Task: estimate the SevenNet-0 (machine-learned potential) result for orthorhombic lithium aluminum tin selenide LiAlSnSe4 (No. 74).
Answer: ΔEf -0.75 eV atom⁻¹

Q: What does rVV10 give for a sheet of NaAlP2Se6 (C2) (2 layers)?
A: The cleavage energy Ecl is 0.32 J m⁻².

Q: What does WC give for a (100)-oriented surface of orthorhombic silver trifluoride (No. 62) (8.6 Å thick)?
A: The average DOS within approximately ±0.2 eV of the Fermi level is 0.373 states/eV per atom.

Task: estimate the HSE12s result for VPtSSe3 (Cm).
Answer: maximum local spin moment 1.391 μB